Within r2SCAN+SOC, Ti3MoAl2 (space group Cmmm, No. 65) is found to have a cell volume per atom of 16.0 Å3/atom.
Within PBEsol, Cd3Mg3S2Se4 (space group P3m1) (-1% uniaxial strain along [11-20]) is found to have a cell volume per atom of 25.9 Å3/atom.
Mo2Co5NiAl4 (space group I4/mmm, No. 139) was studied in EAM (force field) (remark: doubtful: it relaxed to a cell whose proportions differ from the given one's by over 8%), where its cell volume per atom equals 13.8 Å3/atom.
Within PBEsol, Nb3Mn5Co3Ga (space group P3m1, No. 156) is found to have a cell volume per atom of 12.2 Å3/atom.
Within TM, ReFeCoGe (space group F-43m, No. 216) is found to have a cell volume per atom of 12.3 Å3/atom.
Within PBEsol, Cu3In2Sn (space group Amm2, No. 38) is found to have a cell volume per atom of 17.6 Å3/atom.
Hg3STe2 (space group Imm2, No. 44) was studied in PET-OMAD-S (machine-learned potential), where its cell volume per atom equals 31.3 Å3/atom.
InGa3Al4N8 (space group R3m, No. 160) was studied in PBEsol, where its cell volume per atom equals 11.4 Å3/atom.